Computed values

a-InGaZnO₄ cooled at a rate of 3 × 10¹² K/s, O atom (of those within 4 Å) whose 1s level changes most at an O vacancy (charge 0) / r2SCAN with a full core hole (remark: such values missed their lab check; a learned potential made the glass; some sites may ionize in a larger cell; some sites include a lasting rearrangement of the glass) / centre of gravity of the oxygen K-edge absorption spectrum in the range 528–548 eV (broadened by 1 eV, calibrated to the experimental ZnO peak), mean for the 5 sites with 1 In and 2 Ga nearest neighbours 538.82 eV / O K-edge NEXAFS centroid position (528 to 548 eV, broadened by 1 eV, energy axis calibrated on the experimental ZnO peak, mean of the 6 absorbing sites with a first coordination shell of 1 In, 1 Ga and 1 Zn) 538.62 eV / O K-edge onset shift relative to the same atom without the defect, averaged over 31 sites -0.36 eV / lowest value over 31 sites of the oxygen K-edge X-ray absorption onset shift, referenced to the same atom without the defect -1.20 eV / shift in the O K-edge onset energy relative to the same atom in the defect-free structure, highest value among 31 sites 0.23 eV / spread (1 s.d.) of the X-ray absorption onset shift at the oxygen K edge among 31 sites 0.30 eV